compound	symmetry	method	γ$_{surf}$ [J/m^2]
CuLa$_{2}$Sb$_{4}$ (110) surface	#115	r2SCAN+rVV10	1.00